Calculated properties

Fe3Co2Rh [No. 164] was studied in r²SCAN+rVV10, where its density equals 8.92 g/cc, its signed distance to the hull of all other phases (positive above) equals 26 meV/atom, its cohesive energy per atom equals 5.29 eV/atom and its N(EF) equals 0.52 per eV per atom.

V14Mn11C10 [No. 87] was studied in r2SCAN, where its density equals 6.19 g/cc, its signed distance to the hull of all other phases (positive above) equals 56 meV/atom, its cohesive energy per atom equals 5.45 eV/atom and its N(EF) equals 0.46 per eV per atom.

Within r2SCAN, Cu3ScO3 [No. 3] is found to have a density of 5.46 g/cc, a signed distance to the hull of all other phases (positive above) of 131 meV/atom, a cohesive energy per atom of 5.04 eV/atom and a N(EF) of 0.07 per eV per atom.

Within r²SCAN+rVV10, NiAs-type VTe is found to have a density of 6.58 g/cc, a signed distance to the hull of all other phases (positive above) of -61 meV/atom and a cohesive energy per atom of 4.35 eV/atom.

CaBiFeO4 [Pna21] was studied in r²SCAN+U, where its density equals 5.70 g/cc and its signed distance to the hull of all other phases (positive above) equals 34 meV/atom.

Within r²SCAN+rVV10, Sb2SiS5 [No. 2] is found to have a density of 3.42 g/cc and a cohesive energy per atom of 3.70 eV/atom.

Within r2SCAN, Ti2GeO2 [No. 59] is found to have a density of 5.70 g/cc, a signed distance to the hull of all other phases (positive above) of 74 meV/atom, a cohesive energy per atom of 6.01 eV/atom and a N(EF) of 0.33 per eV per atom.

Bi4PoTe4Se [C2/m] was studied in rev-vdW-DF2, where its density equals 7.91 g/cc, its signed distance to the hull of all other phases (positive above) equals 21 meV/atom and its N(EF) equals 0.00 per eV per atom.

Sc2Ge [No. 189] (ISPIN = 1) was studied in r2SCAN, where its density equals 4.36 g/cc, its cohesive energy per atom equals 4.72 eV/atom and its N(EF) equals 1.133 per eV per atom.

YCu5S4 [C2/m] was studied in r²SCAN+rVV10, where its density equals 5.47 g/cc, its signed distance to the hull of all other phases (positive above) equals 34 meV/atom and its cohesive energy per atom equals 4.48 eV/atom.

Within r2SCAN, NaAgSiF6 [No. 12] is found to have a density of 3.71 g/cc, a signed distance to the hull of all other phases (positive above) of 0 meV/atom and a cohesive energy per atom of 4.45 eV/atom.

Ba3Ru2P4 [Aem2] was studied in r2SCAN, where its density equals 5.20 g/cc, its signed distance to the hull of all other phases (positive above) equals 24 meV/atom, its cohesive energy per atom equals 4.71 eV/atom and its N(EF) equals 0.20 per eV per atom.

BaPt2O5 [No. 12] was studied in r2SCAN, where its density equals 9.02 g/cc, its signed distance to the hull of all other phases (positive above) equals -36 meV/atom, its cohesive energy per atom equals 4.81 eV/atom and its N(EF) equals 0.28 per eV per atom.

Within r²SCAN+U, YCoMnO5 [No. 14] is found to have a density of 5.66 g/cc and a signed distance to the hull of all other phases (positive above) of 95 meV/atom.

W4Fe2Ge [No. 62] was studied in r2SCAN, where its density equals 15.34 g/cc, its signed distance to the hull of all other phases (positive above) equals 134 meV/atom, its cohesive energy per atom equals 6.33 eV/atom and its N(EF) equals 0.55 per eV per atom.

Ca2NiMoO6 [No. 36] was studied in r²SCAN+U, where its density equals 3.54 g/cc and its signed distance to the hull of all other phases (positive above) equals 174 meV/atom.

Within r2SCAN, NaRuSiO5 [No. 15] is found to have a density of 4.25 g/cc, a signed distance to the hull of all other phases (positive above) of 8 meV/atom and a cohesive energy per atom of 5.29 eV/atom.

CsRb7Au8 [R-3m] was studied in r2SCAN, where its density equals 5.59 g/cc, its signed distance to the hull of all other phases (positive above) equals 73 meV/atom and its cohesive energy per atom equals 2.33 eV/atom.

MnFe2Co [No. 139] was studied in r2SCAN, where its density equals 7.98 g/cc, its signed distance to the hull of all other phases (positive above) equals 195 meV/atom, its cohesive energy per atom equals 4.28 eV/atom and its N(EF) equals 0.53 per eV per atom.

Bi2FePdO6 [No. 1] was studied in r²SCAN+U+rVV10, where its density equals 8.74 g/cc and its signed distance to the hull of all other phases (positive above) equals 34 meV/atom.

Within PBEsol, Ni2Pd3 [No. 166] is found to have a density of 11.06 g/cc, a signed distance to the hull of all other phases (positive above) of 55 meV/atom and a N(EF) of 1.63 per eV per atom.

Within r2SCAN, Hf2V5Ni3 [No. 51] is found to have a density of 9.30 g/cc, a signed distance to the hull of all other phases (positive above) of 38 meV/atom, a cohesive energy per atom of 5.23 eV/atom and a N(EF) of 0.80 per eV per atom.

YScF6 [No. 166] was studied in r2SCAN, where its density equals 4.29 g/cc, its signed distance to the hull of all other phases (positive above) equals 273 meV/atom and its cohesive energy per atom equals 5.78 eV/atom.

Within r²SCAN+rVV10, CoGa2VTe6 [C2] is found to have a density of 6.43 g/cc, a signed distance to the hull of all other phases (positive above) of 81 meV/atom, a cohesive energy per atom of 3.41 eV/atom and a N(EF) of 0.25 per eV per atom.

Within r²SCAN+U+rVV10, TiTaF7 [C2221] is found to have a density of 4.96 g/cc and a signed distance to the hull of all other phases (positive above) of 66 meV/atom.

Within r2SCAN, CaRuSb2Te6 [P2/m] is found to have a density of 5.94 g/cc, a signed distance to the hull of all other phases (positive above) of 47 meV/atom and a cohesive energy per atom of 3.23 eV/atom.

Sc2W [No. 139] was studied in r2SCAN, where its density equals 7.15 g/cc, its signed distance to the hull of all other phases (positive above) equals 363 meV/atom, its cohesive energy per atom equals 4.98 eV/atom and its N(EF) equals 1.41 per eV per atom.

Within r²SCAN+rVV10, ErY3Cu4Ge4 [No. 156] (ISPIN = 1) is found to have a density of 7.29 g/cc and a N(EF) of 0.183 per eV per atom.

Within r²SCAN+rVV10, RuWO5 [No. 4] is found to have a density of 7.75 g/cc, a signed distance to the hull of all other phases (positive above) of 55 meV/atom, a cohesive energy per atom of 6.00 eV/atom and a N(EF) of 0.19 per eV per atom.

Sc2ZrO5 [No. 194] was studied in r2SCAN, where its density equals 4.82 g/cc, its signed distance to the hull of all other phases (positive above) equals 191 meV/atom and its cohesive energy per atom equals 7.12 eV/atom.

Ga2RuO6 [No. 150] was studied in r2SCAN, where its density equals 6.17 g/cc, its signed distance to the hull of all other phases (positive above) equals 86 meV/atom, its cohesive energy per atom equals 4.70 eV/atom and its N(EF) equals 0.24 per eV per atom.

CuF2 [Pbca] was studied in r2SCAN, where its density equals 5.12 g/cc and its cohesive energy per atom equals 3.70 eV/atom. Experimentally, CuF2 (P21/c) has a density of 4.85 g/cm³ and a cohesive energy of 3.55 eV per atom (heats of formation).